NdTe2 in P4/nmm; r2SCAN+rVV10; mean imaginary dielectric constant ε₂ due to interband transitions at wavelengths of 800 to 2500 nm 2.1
Bi2FeY6 in P-62m; r2SCAN+rVV10; average volume per atom 28.1 Å³/atom